We ran GLLB-SC on YScTa2O8 (P2) (-1.6% biaxial strain in the (001) plane) and found that its hole mass (harmonic mean over directions) is 2.678 m_e.
We ran DFT-PBEsol on Cs2RbPb3I9 (P-3m1) and found that its hole mass (harmonic mean over directions) is 0.148 m_e.